First-principles data

[r2SCAN+rVV10//rev-vdW-DF2] reaction Zn(C2H5)(acac)* → Zn(acac)* + C2H5* on Ru(0001), acac: acetylacetonate (remark: the same calculation in rev-vdW-DF2 missed its lab check): activation barrier from the adsorbed reactant = 0.27 eV, energy of the transition state relative to the gas-phase reactant = -2.97 eV
[r2SCAN+rVV10//rev-vdW-DF2] the reaction cyclo[C(CHCH3)CHCH(O)CHCHCH]* → cyclo[C(CHCH2)CHCH(O)CHCHCH]* + H* on Mo(111) (remark: the same calculation in rev-vdW-DF2 missed its lab check): activation barrier from the adsorbed reactant = 0.30 eV